Simulation summary

formula; symmetry; functional; energy of formation [eV per atom]
Sc2Se3; R-3c, no. 167; AM05; -1.72